First-principles data

| formula | system | method | remark | core-level O 1s binding energy (from the vacuum level of the adsorbate-free surface, calibrated to one measured line) [eV] | core-level O 1s binding-energy shift (relative to the substrate's own line) [eV] | final-state (screening) part of the O 1s shift (relative to the substrate's own line) [eV] |
|---|---|---|---|---|---|---|
| fluorinated monoclinic HfO2(001) surface with 7.6 bridging F atoms per nm² | O atom (bonded to H and O, and to Hf of the surface; donating an H bond to F, donating an H bond to O; one of 2 alike) of intact adsorbed H2O2, surface coverage 0.95 nm⁻² | r2SCAN ΔSCF on r2SCAN+rVV10 geometries | its lab check passed, but had no case like this; one of several forms of this termination; the surface is metastable, as it has a lower form; less sure, as electrons probably drifted into a level that the hole pulls down | 540.36 | 3.92 | 1.41 |